Computed values

- Co3Zn in No. 187: MVS total magnetic moment per atom 1.31 μB/atom